Calculated properties

When one impact of a neutral 50 eV Ar atom on free monolayer of h-BN (incident at 75° from the normal, on a line that passes 1.94 Å from N at the top and 1.56 Å from B at the top, slab at 0 K, depths below the host's highest atom, negative above it) is calculated with r²SCAN molecular dynamics (remark: one trajectory, not a mean), the depth of the projectile (at 25.9 fs) is -2.49 Å, the depth of the projectile (at 30.1 fs) is -2.34 Å, the depth of the projectile (at 51.5 fs) is -1.91 Å, the depth of the projectile (at 69.1 fs) is -2.13 Å, the depth of the projectile (at 95.5 fs) is -3.00 Å and the depth of the projectile (at 117.4 fs) is -3.81 Å.